DFT results

r²SCAN+rVV10 predicts that P-4m2 AlGaAs2(112) [zincblende (110)] on F-43m SiGe(110), coincidence cell 2 has a work of separation of 2.38 J/m², a shortest distance across of 2.38 Å and an interface dipole of -0.39 eV. r2SCAN gives the WSi2–O-terminated diamond(110) interface an interface energy of 0.01 J/m². r²SCAN+rVV10 gives Fm-3m PrH2(110) on Fd-3m La2Zr2O7(110) (remark: this method failed a lab check: work of separation) a work of separation of 1.40 J/m². HSE06 + SOC predicts that Al0.1875Ga0.8125As0.0625P0.9375/AlP on GaP(001) has an electron barrier from the first layer into the second of -0.510 eV, a hole barrier from the first layer into the second of 0.544 eV, a calculated first layer's gap of 2.170 eV and a calculated second layer's gap of 2.204 eV. r²SCAN+rVV10 predicts that the interface between In(101) and rhombohedral MoB2-structured MoB2(01−12) has a work of separation of 2.43 J/m², a work of adhesion (at most twice the metal's surface energy) of 1.03 J/m², a contact angle of 0 degrees and a spacing of 1.88 Å. r²SCAN+rVV10 predicts that a bilayer with MoSeTe on top of WSe2 has a binding energy of 17.43 meV/Å², a spacing of 3.756 Å and an interface dipole of -0.049 eV. r²SCAN+rVV10 with HSE06 band edges gives a film of R-3c AlF3(0001) on P212121 BaSiO3(001) a valence offset (film less substrate) of -4.61 eV and a conduction offset (film less substrate) of -0.32 eV. HSE06 predicts that substitutional Sn on the In site at the TiN(001)/InP(001) interface (1.43×10¹⁴ cm⁻²) (remark: the Fermi level reaches a band edge; a coarse k-mesh; an idealized interface; the same calculation in r2SCAN failed its lab check on Si and Ge) has a shift of the electron barrier (doped less clean) of 0.10 eV. r²SCAN+rVV10 gives R-3 NiTiO3(10-11) on I-42m Zr3GeO8(001) a work of separation of 1.59 J/m², a shortest distance across of 1.96 Å and an interface dipole of -0.31 eV. HSE06 + SOC gives the Hg0.125Zn0.5Cd0.375S–AlAs heterointerface, (110) orientation, at the in-plane lattice constant of GaAs (remark: this method failed a lab check: barrier for electrons) an electron barrier from the first layer into the second of 0.693 eV. r2SCAN gives the Hf–InGaP2(110) interface an interface energy of -1.38 J/m². When the interface of Si with Si3N4 (amorphous) is measured, the valence band offset is 1.5 eV (Si's edge is the higher, film, high-field injection and XPS). r²SCAN with dielectric-dependent hybrid r²SCAN band edges predicts that a-Si3N4 on a Si(001) substrate (remark: this method missed its lab check) has a hole barrier of 2.29 eV and a photoemission threshold of 2.52 eV.